Simulation summary

## zinc-blende GeSi (F-43m), interstitial Mg, ordered model, charge +2, no free-carrier scattering, 1e20 defects/cm³
PBEsol (partly with r2SCAN force constants) + T-matrix and Boltzmann transport results
remark: the same calculation in r2SCAN missed its lab check on dopants that give free carriers; the real, disordered material conducts heat much less well
average defect scattering rate of 0.5 THz phonons from the force-constant difference alone: 0.0021 ns⁻¹
average defect scattering rate of 1 THz phonons from the force-constant difference alone: 0.042 ns⁻¹
average defect scattering rate of 1.5 THz phonons from the force-constant difference alone: 0.32 ns⁻¹
average defect scattering rate of 2 THz phonons from the force-constant difference alone: 2.7 ns⁻¹
average defect scattering rate of 3 THz phonons from the force-constant difference alone: 50 ns⁻¹
average defect scattering rate of 4 THz phonons from the force-constant difference alone: 70 ns⁻¹

## polar Pca2₁ phase of ZrO2 with 6.25 cat.% Si, fully relaxed, one Zr30Si2O64 special quasirandom structure (SQS), single-domain, x_1 along the long axis and x_3 along P, with P referenced to fluorite
HSE06 results
remark: not checked against measurements; the polar phase is strongly distorted
d33,f of a substrate-clamped film along the c axis: -9.09 pm/V

## a-Ga-Zn-O (cation ratio Ga:Zn = 2:1), H atom (neighbours Zn at 1.58 Å (which has 2 O), Zn at 1.69 Å (3 O); nearest O at 2.47 and 2.68 Å) at interstitial H (charge -1; as H on metal; nearest metals Zn at 1.6 Å, Zn at 1.7 Å, Zn at 2.4 Å, Zn at 2.8 Å and Ga at 3.5 Å)
HSE06 on r2SCAN geometries results
remark: such values missed their lab check, which had only other elements; a learned potential made the glass; usually not the lowest form at this charge; includes a lasting rearrangement of the glass
²H quadrupole coupling C_Q (eQV_zz/h): 0.067 MHz
quadrupolar asymmetry: 0.54

## N DB with two Si back bonds near the Si3N4/(111) Si interface, distance from interface 2 into the amorphous Si3N4: 3.1 Å
HISS results
remark: one site in one model; one charge is only metastable; the glass itself may hold the carrier; the same calculation in HSE06 missed its lab check
(0/-1) charge transition level above the Si VBM: -0.48 eV

## amorphous Si3N4 with 4.3 NH2 and 4.3 NH per nm², reaction N-H* + LaCp3 → N-La(C5H5)2* + CpH (LaCp3 = tris(cyclopentadienyl)lanthanum), 1.16 nm² cell
rev-vdW-DF2//r2SCAN+rVV10 results
remark: r2SCAN+rVV10 missed its lab check on barriers; crowded by its periodic images; its edge-sharing tetrahedra may be unusually reactive; one patch of a glass that a learned potential made; the slab has a lower form
transition-state energy relative to the adsorbed state: 0.97 eV
ΔE‡ relative to the separated reactants: -0.45 eV

## gaseous NHCl, name: chlorohydridonitrogen
B2GP-PLYP-D3(BJ)//ωB97X-D3(BJ) results
remark: not checked against measurements
IE_v: 10.75 eV
E(neutral) − E(anion) with both at the neutral equilibrium geometry: 1.00 eV
EA (adiabatic): 1.20 eV
anion VDE: 1.34 eV

## amorphous In-Ga-Zn oxide (In:Ga:Zn = 5:1:3), O atom (neighbours Zn at 1.92 Å (which has 4 O), Ga at 1.94 Å (5 O), In at 2.19 Å (5 O), In at 2.35 Å (6 O); 3.21 Å from the defect) at an O vacancy (charge +2; the missing O was bonded to 1 Ga and 2 Zn; nearest metals Zn at 2.4 Å, Ga at 2.5 Å, Zn at 2.7 Å, Zn at 3.0 Å and Zn at 3.4 Å)
HSE06 ΔSCF on r2SCAN geometries results
remark: not checked against measurements; a learned potential made the glass; includes a lasting rearrangement of the glass; without the cell's charged background, about 0.2 eV higher per unit of positive charge
oxygen 1s core-level binding energy minus its mean value in the film without defects: 0.26 eV

## silicon (Si), Sc at a substitutional site, net charge +1, off-centre Sc in the optimised geometry
r2SCAN + T-matrix results
remark: not checked against measurements; rough, as its electronic state depends on the k-points; rough, as an atom is too loosely held to be harmonic; sensitive to a small gap between the defect's levels
resonant frequency of phonon–defect scattering: 1.7 THz

## vapor-phase SiH2 insertion into a bond of MoO2F2 producing MoO2(SiH2F)F
r2SCAN-D4//ωB97X-D3(BJ) results
remark: the same calculation in ωB97M-V missed its lab check on transition metals' reaction enthalpies; a species has a lower, rearranged form
reaction enthalpy ΔHr (298 K): -238.0 kJ/mol

## gas-phase ion-pair formation e⁻ + TaF4(OtBu) → TaF3(OtBu)⁺ + F⁻ + e⁻
ωB97M-V//ωB97X-D3(BJ) results
remark: not checked against measurements
0 K thermochemical limit for the reaction: 9.07 eV

## rhombohedral indium gallium zinc oxide (ZnInGaO4) (R3m), Si at the Zn position
r²SCAN results
QTAIM charge of the Si atom with the defect in the +2 charge state: 3.29 e

## rhombohedral molybdenum disulphide, Al interstitial defect, Δμi = 0 for all elements, relative to the elemental phases
r2SCAN+rVV10 with HSE06 band edges results
remark: a lower state may be missing; not checked against measurements
E_form (EF at midgap): 1.25 eV
thermodynamically stable charge state at EF = E_VBM + Eg/2: 1 e

## GaCl3 on an amorphous Al2O3 film surface with [OH] = 7.2 nm⁻², associative (non-dissociative) adsorption at 0.90 nm⁻²
HSE06-D3//r2SCAN+rVV10 results
remark: not checked against measurements; one small patch, and a learned potential made the glass; counts from the monomer, though the vapour can be largely dimers; the surface is metastable, as it has a lower form; a bond of the surface opens
adsorption energy, defined as E(adsorbate/surface) − E(surface) − E(free adsorbate): -2.32 eV

## Y3NiAl3Ge2 (P-62m), r2SCAN structure
r2SCAN with spin–orbit coupling + Boltzmann transport with a constant relaxation time results
remark: the same calculation in r2SCAN missed its lab check on Hall coefficients for a constant mean free path; a component's sign depends on the scattering that is assumed
ordinary Hall coefficient for B ∥ a and ωcτ ≪ 1 at 295 K (RH < 0 for electrons): 0.302 ×10⁻¹⁰ m³/C
295 K low-field ordinary Hall coefficient (B along c, electrons negative, holes positive): -1.91 ×10⁻¹⁰ m³/C
direction-averaged ordinary low-field Hall coefficient RH at 295 K (negative for electrons): -0.435 ×10⁻¹⁰ m³/C

## amorphous HfO2 on amorphous In3GaZn2O8, Hf atom (bonded to 5 O at 1.93 to 2.11 Å; 4.5 Å from the defect's centre; 1.5 Å into the amorphous HfO2 from the interface) at an O vacancy with added H (charge +1; 0.4 Å into the amorphous HfO2 from the interface) in a stack
r2SCAN ΔSCF on HSE06 geometries results
remark: atoms' shifts narrowly missed their lab check; one small model of the interface; atoms move off their sites; the passivant doesn't stay bonded at the defect; the frozen core made Hf's shifts 21% too large in test molecules
Hf 4f binding energy shift with respect to the same atom without the defect: 0.28 eV

## α-stannous oxide (P4/nmm), Y at the Sn position
HSE06 results
shortest Y–O bond length, q = +1: 2.19 Å
displacement of Y from the lattice site in charge state +1: 0.06 Å

## OH-terminated m-HfO2(-111) (terminal OH: 2.3 nm⁻², bridging OH: 2.3 nm⁻²), Hf atom (in C9H24HfN3O3; bonded to 3 N, and to 2 O of the surface) of the adsorbed product of the step O-Hf(NEtMe)3* + O3 → O-Hf(NEtMe)2(NMeCHMe-OOOH)* (earlier: Hf(NEtMe)4 binds at O-H and loses NEtMe as HNEtMe), surface concentration Γ = 0.76 nm⁻²
PBEsol ΔSCF on r2SCAN+rVV10 geometries results
remark: its lab check passed, but had no case like this; the product may have lower forms; less sure for a transition metal in a compound
EB(Hf 4f7/2) − EB(substrate Hf 4f7/2): -0.46 eV

## single Au atom on a pristine 2D GaS sheet, one monolayer thick and freestanding, at its adsorption site
r2SCAN+rVV10 results
remark: this method missed its lab check
magnitude of z relative to the sheet midplane: 4.49 Å

## amorphous SiO2 (low density), one HCl molecule, diffusion bottleneck of a single cell, in an Si10O10 ring, centered 2.72 Å from the closest atom of the guest-free glass, closest contact d(H–O) = 2.35 Å
transition-state theory on r2SCAN+rVV10 results
remark: not checked against measurements; the glass is a bond-switching model; may hold only below about 10^5 Pa; uncertain by an order of magnitude or more; a real film may be far more permeable
decimal logarithm of the permeability P (mol m⁻¹ s⁻¹ Pa⁻¹) of that simulation cell in the dilute-gas limit at 25 °C: -13.1

## polar orthorhombic (Pca21) Hf0.5Zr0.5O2 with Ba on 3.12% of the cation sites and compensating vacancies on 1.56% of the O sites, (111) film at -1% biaxial strain, one quasi-random Zr16Hf15BaO63 cell
r²SCAN results
remark: not checked against measurements
calculated bandgap energy (counting any defect levels): 4.34 eV

## gas-phase dissociation 4-NCC6H4NH2 → C7H5N2 (SMILES N#Cc1ccc([NH])cc1) + H, parent molecule: 4-aminobenzonitrile
CCSD(T)//ωB97X-D3(BJ) results
remark: not checked against measurements
bond cleavage energy at 0 K: 3.97 eV

## P42/nmc tetragonal HfO2, Al on 6.25% of cation sites, compensating O vacancies on 1.56% of O sites, εxx = εyy = +3% referred to the polar phase's (111) plane, this phase's own lowest-energy orientation, one SQS realization, Hf30Al2O63
LDA results
remark: the same calculation in r2SCAN+rVV10 missed its lab check; the tetragonal cell is distorted, and is tetragonal only on average
mean static relative permittivity at constant strain: 37.1
static εzz at fixed strain, z along the film normal and the fourfold axis at about 55° to z: 23.6
lowest eigenvalue of the clamped static dielectric tensor: 19.4
second-largest principal static permittivity at constant strain: 29.7
largest principal static relative permittivity ε^S: 62.2

## the aqueous cleavage of the Si-C bond of Si(OH)3-CH2SiH3 (a cluster model of SiC or SiCO) by HF2⁻, no further explicit waters, etchant at 1 mol/L, associative path
DLPNO-CCSD(T)/CBS//B3LYP-D4 plus ωB97M-V/SMD solvation results
remark: this method missed its lab check; with so few waters the separated reactants lie too high, so the etchant seems too reactive
ΔG of the reactant complex vs. separated reactants (25 °C): -2.7 kJ/mol
free energy of the Si–F bond-forming transition state TS1 relative to the isolated reactants at 25 °C: 38.8 kJ/mol
Gibbs free energy change for forming the intermediate adduct from the separated reactants at 25 °C: 20.8 kJ/mol
G_rel(TS2) at 25 °C (Si–C bond rupture and H transfer, separated reactants = 0): 119.1 kJ/mol
Gibbs free energy of the product complex relative to the separated reactants at 25 °C: -112.4 kJ/mol

## aqueous [Ni(C2H3O2)2(H2O)3], distorted octahedral, triplet, ligand bound by 3 carboxyl O; ligand, in any protonation state: acetate
B3LYP-D4/C-PCM with no outer waters results
r(O–H) for the most positive H: 0.971 Å
E_ZPE: 460.4 kJ/mol
nickel coordination number (CN): 6

## the gas-phase dissociative ionization e⁻ + GeMe2(OH)2 → GeMe(OH)2 + CH3⁺ + 2 e⁻
B2GP-PLYP-D3(BJ)//ωB97X-D3(BJ) results
remark: not checked against measurements
0 K thermochemical limit for the reaction: 13.16 eV

## polar o-HfO2 with 3.12% of the cations replaced by Sr and 1.56% of the O sites left vacant as compensation, σ = 0, Hf31SrO63 SQS (one configuration), homogeneous P reversal through Pbcm, O anions traversing the metal planes
PBEsol results
remark: the same calculation in r2SCAN+rVV10 missed its lab check; real films switch at far lower fields
intrinsic coercive field for forward switching, from the steepest slope of the energy path: 18.3 MV/cm
ideal coercive field from the steepest point of the switching energy profile, backward: 18.4 MV/cm

## cubic niobium monocarbide (NbC) (Fm-3m), cleavage along the (110) plane, cleaved between atomic layers 1.58 Å apart, each surface terminated by both Nb and C
r²SCAN results
remark: r2SCAN probably overstates the clean faces' magnetism
unrelaxed separation energy at an opening displacement of 1.4 Å: 5.168 J/m2
unrelaxed separation energy at an opening displacement of 1.9 Å: 6.169 J/m2
unrelaxed separation energy at an opening displacement of 2.6 Å: 6.863 J/m2
unrelaxed separation energy at an opening displacement of 3.6 Å: 7.226 J/m2
decohesion energy for complete rigid separation: 7.355 J/m2

## CH2CCCHCHC* dissociation to CHCCCHCHC* + H* at the (211) surface of rhodium
harmonic transition-state theory on RPBE//rev-vdW-DF2 results
log10 of the forward rate constant in s⁻¹ at 200 °C: 5.8
log10 of the forward rate constant in s⁻¹ at 300 °C: 7.1
log10 of the forward rate constant in s⁻¹ at 400 °C: 8.0
log10 of the reverse rate coefficient in s⁻¹ per surface site at 300 °C, for unit coverages of the reacting species: 4.0

## NbSi2 (P6222), slip by [0001] on (01-10), between atomic planes 0.66 Å apart
PBEsol on r2SCAN geometries results
remark: not checked against measurements
unstable stacking-fault energy, relaxed only along the normal: 3243 mJ/m²

## gaseous CoF, name: cobalt monofluoride
ωB97X-D3(BJ) results
remark: a ground state's spin is unsure
vibrational zero-point energy: 0.039 eV
harmonic vibrational wavenumber: 625 cm-1

## F–Pt pair (neutral atoms, isolated), lowest state identified, atoms colliding head-on, vs. initial relative kinetic energy
scalar-relativistic LDA results
remark: not checked against measurements; lacks spin-orbit coupling, which matters here
minimum interatomic separation R_min in a collision at 1 eV: 1.411 Å
minimum interatomic separation R_min in a collision at 3 eV: 1.369 Å
minimum interatomic separation R_min in a collision at 10 eV: 1.272 Å
minimum interatomic separation R_min in a collision at 30 eV: 1.126 Å
minimum interatomic separation R_min in a collision at 100 eV: 0.914 Å
minimum interatomic separation R_min in a collision at 300 eV: 0.708 Å

## β-gallium(III) oxide (C2/m), Mn at the Ga position, Ga site with O coordination number 6 and average bond distance 2.00 Å, supercell moment 3 μB for charge +1, 4 μB for charge 0
HISS results
remark: such values missed their lab check
Franck–Condon shift dFC in charge state +1, from the geometry of charge state 0: 1.35 eV
S (q = +1, from the q = 0 geometry): 25
accepting-mode phonon energy ħΩ for charge state +1, along the +1/0 configuration coordinate: 49 meV
Franck–Condon shift dFC in charge state 0, from the geometry of charge state +1: 1.47 eV
S (q = 0, from the q = +1 geometry): 31
accepting-mode phonon energy ħΩ for charge state 0, along the +1/0 configuration coordinate: 43 meV